When Bi7AsSe4 (P3m1) is calculated with PBE+D4, the DOS within ~0.4 eV of EF is 0.377 states/eV per atom.
We ran AM05 on NiNbO4 (P2/c) and found that its DOS within ~0.4 eV of EF is 0.315 states/eV per atom, its spin polarization ratio near the Fermi energy is 44.83 % and its largest local spin magnetic moment μ_spin is 0.715 μ_B.